{"compound": "MgO", "space_group": "Fm-3m", "system": "Cl on O's site", "method": "DD-RSH-CAM", "minimum Cl–Mg interatomic distance in charge state +1 [Å]": 2.32, "off-center displacement of Cl (charge state +1) [Å]": 0.00}